Simulation summary

compound; space group; functional; formation energy [eV per atom]
Na2BeSiO4; I-4; r²SCANh; -2.69
Rb2OsO4; #38; DFT (r2SCAN); -1.55